| Compound | Theory | B_0 [GPa] | lab value |
|---|---|---|---|
| cubic Laves phase cerium dialuminide | DFT-LDA | 82 | bulk modulus = 69 GPa |